First-principles data

[DFT-HSE06] ordered Cd0.5Zn0.5Te (P3m1, trigonal), point defect Zn_Cd (q = 0), supercell of 36 atoms: avg. 1NN radial relaxation around the defect (+ outward, − inward) = -0.134 Å, maximum displacement of a host atom from its unrelaxed position = 0.151 Å
[DFT-HSE06] CsRbMgSn (Amm2, orthorhombic), point defect Mg_Sn (q = 0) (site 1 of 2), supercell of 32 atoms: avg. 1NN radial relaxation around the defect (+ outward, − inward) = 0.111 Å, maximum displacement of a host atom from its unrelaxed position = 0.241 Å
[r2SCAN+D3(BJ)] β-TeI, point defect V_Te (q = 0) (3-fold site), supercell of 24 atoms: avg. 1NN radial relaxation around the defect (+ outward, − inward) = -0.596 Å, maximum displacement of a host atom from its unrelaxed position = 1.993 Å
[DFT-r2SCAN] Ni7Sn (Fm-3m, cubic), point defect Ni_Sn (q = 0), supercell of 32 atoms: avg. 1NN radial relaxation around the defect (+ outward, − inward) = -0.076 Å, maximum displacement of a host atom from its unrelaxed position = 0.076 Å